tetragonal InPS₄ (I4̄), negative charge carriers (e⁻); HSE06 + spin-orbit coupling; Seebeck coefficient at 900 K (doping 1e+18 per cm³): -691 μV/K; Seebeck coefficient at 900 K (doping 1e+19 per cm³): -494 μV/K; Seebeck coefficient at 900 K (doping 1e+20 per cm³): -306 μV/K; Seebeck coefficient at 900 K (doping 1e+21 per cm³): -150 μV/K